Computed values

HfGeO4 (I41/a), Sr substituting for Hf, 1 in 4 / HSEsol / theoretical max. energy gap near EF 4.670 eV / theoretical energy separation between the highest filled and lowest empty states 0.482 eV / M_tot per cell 2 μ_B / max. atomic spin moment ms 0.377 μ_B
Pt5Cu4 (I4/mmm, #139), (110) face, film 11.4 angstroms in thickness / WC / average DOS within approximately ±0.2 eV of the Fermi level 0.998 states/eV per atom
NbWMo14 (P4/mmm, #123), neutral Nb antisite on the Mo site (NbMo) (site 2 of 5), supercell size: 32 atoms / GGA-PBEsol / average DOS within approximately ±0.4 eV of the Fermi level 0.565 states/eV per atom
MnGeTe3 (R-3, #148), 2D form, 1-layer slab / r²SCAN+rVV10 / net spin moment 0.80 Bohr magnetons per atom
ScTiNi4AlGa (Imm2) / SevenNet-0 (machine-learned potential) / speed of sound (shear waves, polycrystal) 2.437 km/s / Debye temperature derived from elastic moduli 339.8 K
Zr5TaRu8AlGa (P2/m, #10) / rev-vdW-DF2 / average DOS within approximately ±0.4 eV of the Fermi level 0.281 states/eV per atom
Ti3VCo4 (P4/mmm, #123) / GGA-PBEsol / unit-cell parameter a 2.926 Å / unit cell dimension c 11.61 Å / density 7.187 g cm⁻³ / avg. NN distance rNN 2.521 Å / mean V–neighbor distance (8 nearest neighbors) 2.492 Å
Sn5GeSe6 (C2/m, #12), neutral Sn antisite on the Se site (SnSe) (site 1 of 2), supercell size: 36 atoms / GAM (remark: doubtful) / M_tot per cell 0.260 μ_B / max. atomic spin moment ms 0.032 μ_B